bare ruthenium(0001), reaction Ru(tmm)(CO)3 → Ru(tmm)(CO)2* + CO* (Ru(tmm)(CO)3 = tricarbonyl(trimethylenemethane)ruthenium) at a full inhibitor layer of bis(dimethylamino)dimethylsilane (bound by SiMe2(NMe2)2 → SiC6H17N2* + ½ H2; 1.9 per nm²), supercell area of 1.57 nm² | rev-vdW-DF2//r2SCAN+rVV10 (remark: not checked against measurements; the inhibitors move aside, over an unknown barrier) | reaction energy with the products still adsorbed, referenced to the separated reactants -1.97 eV